Simulation summary

Sc2Pd3Au2 intermetallic (C2/m) by r²SCAN -> electronic density of states N(E_F) with SO coupling 0.39 per eV per atom
gallium bismuth arsenide (Ga4Bi3As) (R3m) by r2SCAN+rVV10 -> As-site V_zz -6.78 ×10²¹ V/m², EFG asymmetry parameter η at the As site 0.00, absolute value of the nuclear quadrupole coupling constant of arsenic 51.0 MHz, highest pure quadrupole resonance frequency of arsenic 25.5 MHz
InNa2BS4 (I-4) by r²SCAN -> splitting of the top two valence bands 0.47 eV
lead titanium oxide (PbTi2O5) (Pmmn) by GW (G₀W₀@r2SCAN) -> computed E_g (direct) 4.57 eV, Z factor at the valence band edge 0.77, quasiparticle weight at the conduction band minimum 0.74, computed E_g (with SOC) 4.37 eV, computed smallest direct gap including spin–orbit coupling (SOC) 4.55 eV